{"compound": "RuMnV", "space_group": "No. 107", "method": "DFT-r2SCAN", "average Bader charge of V [e]": 0.89, "average Bader charge of Mn [e]": 0.21, "average Bader charge of Ru [e]": -1.10}
{"compound": "InNb4C2Sb", "space_group": "No. 187", "method": "DFT-r2SCAN", "incompressibility [GPa]": 172}
{"compound": "A-site-ordered spinel Cr4InCuSe8", "method": "r²SCAN shifted to the HSE06 gap", "coefficient of direct absorption for 589 nm light [per μm]": 28, "ideal solar cell efficiency for a 0.5 μm thick absorber with direct absorption only [%]": 12.3}
{"compound": "Ga2In5Y4", "space_group": "No. 10", "method": "DFT-r2SCAN", "free-carrier plasma energy without interband screening [eV]": 3.68, "unscreened plasma energy (minimum over polarisation directions) [eV]": 2.66, "lowest plasmon energy [eV]": 13.09, "localized surface plasmon resonance quality factor −ε_1/ε_2 at 633 nm": 0.00, "total solar absorptance of an opaque surface [%]": 41, "luminous transmittance of a 10 nm thick film [%]": 24}